r2SCAN+U gives KPb2MgZnV3O12 (Cc) a bulk modulus of 85 GPa. r2SCAN gives Mn2TiO6 (P42/mnm) a shear modulus of 122 GPa and a Young's modulus of 315 GPa. r2SCAN, with independent particles predicts that CoGa4Ru3 (Im-3m) has a film's extinction coefficient k at 365 nm of 2.06 and a film's refractive index n at 365 nm of 2.52. r2SCAN gives the (102) surface of TlAgS (Pbca) a surface energy of 0.2 J/m2. r2SCAN+rVV10 predicts that Co4FeGe5Li3Ti2V3 (Imm2) has a density of 6.88 g/cm³, an energy above competing phases of 63 meV/atom and a cohesive energy of 4.54 eV/atom. PBEsol predicts that N3Ti3V (Cm) has a magnetic moment of 0.0 μB/atom. r2SCAN predicts that BaFLa2N4Nb (I4/mcm) has a density of 6.46 g/cm³, an energy above competing phases of 8 meV/atom and a cohesive energy of 5.96 eV/atom. r2SCAN gives Al3Te5 (P21/c) a density of 4.28 g/cm³ and a cohesive energy of 3.21 eV/atom.